First-principles data

[rev-vdW-DF2] Si(001)-(2×1):H surface (termination intact outside the sites involved), band of the antisymmetric Ge-H stretch of GeH3 bonded to Ge (4 modes per cell) at the reacting site after the step Ge2H6(g) → GeH3* + GeH3* (at the two atoms of one dimer (bare Ge and bare Ge)), 2.4 nm² supercell (remark: the product may have lower forms): bond length averaged over the stretching bonds = 1.542 Å
[PBEsol (partly with r²SCAN force constants) + T-matrix and Boltzmann transport] indium arsenide (InAs), Hf at the In position (Hf(In)), +1 charge state, 1 × 10²⁰ defects per cm³, excluding phonon scattering by free carriers (remark: the same calculation in r2SCAN missed its lab check on dopants that give free carriers; the defect's scattering is probably a little low; the host's gap nearly or wholly closes in this functional): average rate of phonon scattering by defects at 0.5 THz from bond-stiffness changes alone = 0.21 ns⁻¹, average rate of phonon scattering by defects at 1 THz from bond-stiffness changes alone = 9.9 ns⁻¹, average rate of phonon scattering by defects at 1.5 THz from bond-stiffness changes alone = 49 ns⁻¹, average rate of phonon scattering by defects at 2 THz from bond-stiffness changes alone = 35 ns⁻¹
[harmonic transition-state theory on rev-vdW-DF2] bond-breaking step Al(N(CH3)2)Cl2_ads → Al(N(CH3)2)Cl_ads + Cl_ads on the Al/Sc-terminated Al3Sc(111) slab (remark: this method missed its lab check on barriers): lg(k_fwd/s⁻¹) at 200 °C = 10.4, lg(k_fwd/s⁻¹) at 300 °C = 10.9, lg(k_fwd/s⁻¹) at 400 °C = 11.3, log10 of the reverse rate constant in s⁻¹ at 300 °C, per site at unit coverages = 9.3, log10 of the reactive sticking coefficient at 300 °C = 0.0
[HSE06 on r²SCAN geometries] InGaZnO4 (amorphous, quench rate = 270 K/ps), Zn atom (bonded to 4 O; 2.78 Å from the defect) at interstitial H (charge +1; as a hydroxyl; nearest metals Ga at 2.3 Å, Zn at 2.5 Å, Zn at 2.6 Å, Ga at 2.6 Å and Zn at 2.8 Å) (remark: such values missed their lab check; a learned potential made the glass; includes a lasting rearrangement of the glass; the sign means little, as η is near 1): ⁶⁷Zn quadrupolar coupling constant C_Q = 18.5 MHz
[rev-vdW-DF2] CH2C(CH)OH adsorbed on Ir(111): minimum adsorbate–surface C–Ir distance = 2.03 Å, length of the longest C-H bond within the adsorbed species = 1.11 Å, longest carbon-carbon bond length in the adsorbate = 1.48 Å, C–O bond distance in the adsorbate = 1.36 Å, O–H bond distance in the adsorbate = 0.98 Å
[r²SCAN] In-Ga-Zn oxide (amorphous, 10:1:1 metal atomic ratio), O atom (bonded to 4 In; 3.56 Å from the defect) at an O vacancy holding one H (charge -1; as H on metal; the missing O was bonded to 4 In; nearest metals In at 2.2 Å, In at 2.4 Å, In at 2.5 Å, In at 2.6 Å and In at 2.6 Å) (remark: such values missed their lab check; a learned potential made the glass; it may ionize in a larger cell; metals trap two of the electrons, and in HSE06 such forms are almost never as stable as charge +1): ¹⁷O quadrupole coupling constant (C_Q) = -1.73 MHz, electric-field-gradient (EFG) asymmetry η = 0.71
[r²SCAN] near-interface oxygen vacancy in a-HfO2/a-Al2O3, 0.9 Å into the amorphous Al2O3 from interface 1, total charge +2, reaction: H in the O vacancy + H on a nearby anion → the vacancy + H2 (remark: one path at one site in one model; the reactants have a lower arrangement; only H's modes are counted, with one too many at the saddle; not checked against measurements): change in forward barrier height due to zero-point energy, for hydrogen = 0.005 eV, zero-point energy of the transition state minus that of the reactant state, with deuterium = 0.003 eV, zero-point contribution to the barrier of the back reaction with hydrogen = 0.053 eV, zero-point contribution to the barrier of the back reaction with deuterium = 0.037 eV, ΔE_ZPE (reaction, H) = -0.048 eV, ΔE_ZPE (reaction, D) = -0.034 eV
[ωB97M-V//r²SCAN+rVV10] TaCl5 on F- and NH-terminated β-Si3N4(0001) (6.0 and 6.0 per nm², respectively), molecular adsorption, coverage 0.67 nm⁻² (remark: not checked against measurements): energy of adsorption, negative when adsorption is favorable = -0.83 eV
[r²SCAN ΔSCF on r²SCAN+rVV10 geometries] amorphous Al2O3 with 7.2 OH per nm², surface O atom (bonded to Al, and to N of the adsorbate; 0.6 Å below the adsorbate-free surface's top heavy atom) beside reacted NH (turned into NH2 (with H from the slab, on O)), coverage 0.90 per nm² (remark: one small patch, and a learned potential made the glass; the surface is metastable, as it has a lower form; other products may be lower): BE(O 1s) relative to E_vac of the surface prior to adsorption (single-line experimental calibration) = 536.88 eV, O 1s relative binding energy (substrate line set to zero) = 0.85 eV, O 1s core-level shift excluding final-state screening, relative to the same line of the substrate = 0.24 eV, final-state contribution to the O 1s core-level shift relative to the substrate peak = 0.61 eV
[r²SCAN+rVV10] free-standing (001) slab of tetragonal (P42/nmc) ZrO2 with 6 cation layers, Miller indices referred to a 3.6 × 3.6 × 5.2 Å cell, 1 NH3 adsorbed per 26 Å² surface cell on each side (remark: not checked against measurements; the film left that phase as it relaxed, and what it became depends on the search; sensitive to the arrangement of H): effective coordination number in cation layer 1, counted from the surface with the higher vacuum level = 6.1, effective coordination number in cation layer 2, counted from the surface with the higher vacuum level = 6.5, effective coordination number in cation layer 3, counted from the surface with the higher vacuum level = 6.7, effective coordination number in cation layer 4, counted from the surface with the higher vacuum level = 6.7, effective coordination number in cation layer 5, counted from the surface with the higher vacuum level = 6.6, effective coordination number in cation layer 6, counted from the surface with the higher vacuum level = 5.9
[r²SCAN+rVV10//rev-vdW-DF2] ruthenium (10-11) surface with adsorbed NH, 0.93 nm² surface supercell (remark: the surface itself rearranges; a forced packing, past saturation): average formation energy per adsorbate at a coverage of 16.2 nm⁻², relative to gas-phase NH3 and H2 = 0.36 eV
[harmonic transition-state theory on rev-vdW-DF2] reaction Mo((CH3)3CN)* → Mo(CH3C(CH2)(CH3)N)* + H* on Mo/Si-terminated tetragonal MoSi2(110) (remark: this method missed its lab check on barriers; the barrier may be too low, as DFT didn't follow the whole path): lg(k_fwd/s⁻¹) at 200 °C = 0.4, lg(k_fwd/s⁻¹) at 300 °C = 2.5, lg(k_fwd/s⁻¹) at 400 °C = 4.0, log10 of the reverse rate constant in s⁻¹ at 300 °C, per site at unit coverages = 3.9
[r²SCAN] wurtzite Zn0.67Mg0.33O with uncompensated vacancies on 6.25% of the O sites, stress-free, one quasi-random Zn32Mg16O45 cell, single domain (remark: not checked against measurements): e33 = 1.29 C/m², e31 = -0.52 C/m², e15 = -0.35 C/m², e31,f = -1.18 C/m²
[DD-r²SCAN] low quartz (silica), As at the O position (As(O)), total magnetic moment 0 μB for q = +1 and 1 μB for q = 0 (remark: the spin is unsure; a lower electronic state was found; a lower state was found; such values missed their lab check): classical (Franck-Condon) emission energy for radiative electron capture at charge +1 = 5.58 eV, vertical optical ionization energy, electron to the conduction band, initial charge state 0 = 7.64 eV, vertical emission energy for radiative hole capture at charge state 0 = 2.94 eV, vertical photoionisation energy for hole release from charge state +1 = 5.00 eV
[r²SCAN+rVV10] Ni_5 cluster on monolayer MoS2, lowest-energy 3D or upright configuration: minimum intra-cluster Ni-Ni bond length = 2.33 Å, shortest interatomic distance to S in the surface = 2.08 Å, Σq_Bader over the cluster atoms = 1.33 e, Hirshfeld net spin population N↑ − N↓ of the cluster = 0.5 μB, E_adh, frozen free-cluster reference (positive = bound) = 9.42 eV
[optB88-vdW] boron nitride (BN) (P6_3/mmc, #194), layered hexagonal structure, in tension along [0001], other stresses relaxed: true tensile stress σ at ε = 1% = 0.35 GPa, true tensile stress σ at ε = 2.5% = 0.78 GPa, true tensile stress σ at ε = 5% = 1.34 GPa, true tensile stress σ at ε = 7.5% = 1.75 GPa, true tensile stress σ at ε = 10% = 2.01 GPa, true tensile stress σ at ε = 12.5% = 2.16 GPa
[harmonic transition-state theory on rev-vdW-DF2] *CH3NCH2 → *CH3NCH + *H on RuAl(100) (Al-terminated) (remark: this method missed its lab check on barriers): lg(k_fwd/s⁻¹) at 200 °C = 9.3, lg(k_fwd/s⁻¹) at 300 °C = 10.1, lg(k_fwd/s⁻¹) at 400 °C = 10.6, log10 of the reverse rate constant in s⁻¹ at 300 °C, per site at unit coverages = 9.8, log10 of the reactive sticking coefficient at 300 °C = 0.0
[scalar-relativistic r²SCAN] O + Xe system (two neutral atoms in free space), unrestricted formalism, lowest electronic state obtained: number of excess majority-spin electrons at a distance of 0.5 Å = 0.00, number of excess majority-spin electrons at a distance of 0.6 Å = 0.00, number of excess majority-spin electrons at a distance of 0.7 Å = 0.00, number of excess majority-spin electrons at a distance of 0.8 Å = 0.00, number of excess majority-spin electrons at a distance of 0.9 Å = 0.00, number of excess majority-spin electrons at a distance of 1 Å = 0.00
[r²SCAN] In-Ga-Zn oxide (amorphous, 4:2:3 metal atomic ratio), Zn atom (bonded to 5 O; 3.73 Å from the defect) at interstitial H (charge +1; as a hydroxyl; nearest metals Zn at 2.3 Å, In at 2.6 Å, In at 2.6 Å, Zn at 2.6 Å and In at 3.0 Å) (remark: not checked against measurements; a learned potential made the glass; the structure isn't a minimum in HSE06; includes a lasting rearrangement of the glass; without the cell's charged background, about 0.2 eV higher per unit of positive charge; with the core hole its sign may differ): Zn 1s BE shift (initial state only) vs. mean Zn BE of the defect-free film = -0.02 eV, initial-state Zn 1s core-level shift (CLS) from the same atom's binding energy in the pristine structure = -0.10 eV
[r²SCAN-D4//PBE0-D3(BJ)] gas-phase reaction Mo(iPr)F5 → MoF5 + iPr: reaction enthalpy for bond cleavage at 298 K = 121.2 kJ/mol
[ωB97M-V/C-PCM//B3LYP-D4] reaction of the HF2⁻ ion with GeH2(SiH3)-H (a cluster model of SiGe) in water that breaks the Ge-H bond, adduct-free direct pathway, 1 M etchant, 3 added explicit waters (remark: this method missed its lab check; the change with temperature is unreliable; ωB97M-V's barriers for Ge and SiGe are far above those from measured etch rates): per-bond log10 TST rate (rate in s⁻¹) for 1 M etchant at T = 80 °C = -8.1
[transition-state theory on ωB97M-V//r²SCAN+rVV10] a-HfO2 with a surface OH coverage of 6.7 per nm², WCl5 adsorbed, 1.19 nm² surface unit cell (remark: not checked against measurements; includes a rearrangement of the surface; one patch of a glass that a learned potential made): molecular desorption activation energy from the local Arrhenius slope at 250 °C = 3.12 eV, lg(k_des/s⁻¹), molecular desorption, T = 150 °C = -19.0, lg(k_des/s⁻¹), molecular desorption, T = 250 °C = -11.9, lg(k_des/s⁻¹), molecular desorption, T = 350 °C = -7.1, lg(k_des/s⁻¹), molecular desorption, T = 450 °C = -3.6
[r²SCAN+rVV10] initially bare AlN(10-10), after adsorbing 4.3 HF per nm², removal of one surface atom as NH3(g), 0.93 nm² cell (remark: not checked against measurements; an upper bound): removal energy at the easiest site found, with any ligands taken from the surface = 6.66 eV
[HSE] ferroelectric lithium tantalate, W in an interstitial position (W(i)), Δμi = 0 for all elements, relative to the elemental phases (remark: a lower state may be missing; an unsure finite-size correction; the guest may have taken a host atom's site; a hybrid suits this metal reservoir poorly; not checked against measurements): formation energy (EF = Eg/2) = -1.59 eV, ground-state defect charge for EF − EV = Eg/2 = 6 e, ΔEf(q = +6) with the Fermi energy at the VBM = -18.05 eV